[r²SCAN+rVV10] a single Mo adatom on Cu(111) with Pt in a quarter of its top layer (remark: this method missed its lab check on metal adatoms; the added element's arrangement is assumed): Ead, free-atom reference (negative for exothermic adsorption) = -2.690 eV
[RPBE] Ru adatom (single) on Ru(0001), top layer Ru_3Pd in composition (remark: the same calculation in r2SCAN+rVV10 missed its lab check on metal adatoms; the added element's arrangement is assumed): Ead, free-atom reference (negative for exothermic adsorption) = -4.986 eV
[r²SCAN+rVV10] isolated Mo adatom on strained Rh(111) (in-plane εxx = εyy = −1.5%) (remark: this method missed its lab check on metal adatoms; the slab's magnetism may be an artefact): Ead, free-atom reference (negative for exothermic adsorption) = -4.389 eV
[r²SCAN+rVV10] Cu/Ir(111) (single Cu adatom, 0.25 ML Cl) (remark: this method missed its lab check on metal adatoms; the adatom is metastable, as it's lower once it enters or rearranges the surface; the slab's magnetism may be an artefact; the added element's arrangement is assumed): Ead, free-atom reference (negative for exothermic adsorption) = -4.238 eV
[GGA-PBEsol] isolated Ir adatom on strained Mo(110) (in-plane εxx = εyy = −1.5%) (remark: the same calculation in r2SCAN+rVV10 missed its lab check on metal adatoms): Ead, free-atom reference (negative for exothermic adsorption) = -8.133 eV
[RPBE] Cu monomer on a monolayer of Nb strained pseudomorphically to W(110) (remark: the same calculation in r2SCAN+rVV10 missed its lab check on metal adatoms; the added element's arrangement is assumed): Ead, free-atom reference (negative for exothermic adsorption) = -3.019 eV
[GGA-PBEsol] a single Au adatom on Si(100)-(2×1), with one Cl on each dimer atom (remark: the same calculation in r2SCAN+rVV10 missed its lab check on metal adatoms; it lies within the top layers, so is no ordinary adatom): Ead, free-atom reference (negative for exothermic adsorption) = -2.280 eV
[r²SCAN+rVV10] single Ni adatom on monolayer MoS2 under 1.5% of biaxial tension (remark: this method missed its lab check on metal adatoms): Ead, free-atom reference (negative for exothermic adsorption) = -3.331 eV
[RPBE] isolated N adatom on clean β-Mo2N(001) (remark: not checked against measurements): Ead, free-atom reference (negative for exothermic adsorption) = -5.708 eV
[RPBE] single Cu adatom on Ga-substituted Ta(110) (Ga in 1/4 of the top layer) (remark: the same calculation in r2SCAN+rVV10 missed its lab check on metal adatoms; the added element's arrangement is assumed): Ead, free-atom reference (negative for exothermic adsorption) = -3.061 eV
[RPBE] a single S adatom on Ni(111) (remark: not checked against measurements): Ead, free-atom reference (negative for exothermic adsorption) = -4.764 eV
[r²SCAN+rVV10] a single Co adatom on monolayer WSe2 (remark: this method missed its lab check on metal adatoms): Ead, free-atom reference (negative for exothermic adsorption) = -1.706 eV
[r²SCAN+rVV10] Co adatom (single) on Co(0001), top layer Co_3Ru in composition (remark: this method missed its lab check on metal adatoms; the added element's arrangement is assumed): Ead, free-atom reference (negative for exothermic adsorption) = -3.986 eV
[HSE06+D3(BJ)//r²SCAN+rVV10] single F adatom on uncoated GaN(10-10) (remark: not checked against measurements): Ead, free-atom reference (negative for exothermic adsorption) = -3.735 eV
[rev-vdW-DF2] isolated Au adatom on clean β-Si3N4(0001) (remark: the same calculation in r2SCAN+rVV10 missed its lab check on metal adatoms; the surface is metastable, as it has a lower form): Ead, free-atom reference (negative for exothermic adsorption) = -2.476 eV
[RPBE] one Au adatom on a bare (001)-oriented surface of the tetragonal W2N polymorph with the β-Mo2N crystal structure (remark: the same calculation in r2SCAN+rVV10 missed its lab check on metal adatoms; the surface is metastable, as it has a lower form): Ead, free-atom reference (negative for exothermic adsorption) = -3.107 eV
[rev-vdW-DF2] single Au adatom on uncoated AlN(10-10) (remark: the same calculation in r2SCAN+rVV10 missed its lab check on metal adatoms): Ead, free-atom reference (negative for exothermic adsorption) = -2.142 eV
[r²SCAN+rVV10] lone O ad-atom on Al(111) (remark: not checked against measurements): Ead, free-atom reference (negative for exothermic adsorption) = -7.483 eV
[r²SCAN+rVV10] one tantalum atom adsorbed on a graphene sheet (remark: this method missed its lab check on metal adatoms): Ead, free-atom reference (negative for exothermic adsorption) = -1.754 eV